First-principles data

Within r²SCAN+rVV10, bis(ethylcyclopentadienyl)ruthenium adsorbed on a full inhibitor layer of HCOOH (bound by HCOOH + OH* → CHO2* + H2O; 1.4 per nm²), less one molecule per cell, on methylated amorphous SiO2 (a model of SiOCH), with 2.8 Si-CH3 and 1.4 OH per nm² (1.45 nm² cell) (remark: one patch of a glass that a learned potential made; the slab may have a lower form) is found to have a minimum interatomic distance between H of the adsorbed molecule and O of the substrate surface of 2.50 Å, a height of the precursor Ru atom above the topmost heavy atom of the undisturbed layer of 2.4 Å and a sum of the Bader net atomic charges over the adsorbed molecule of 0.01 e.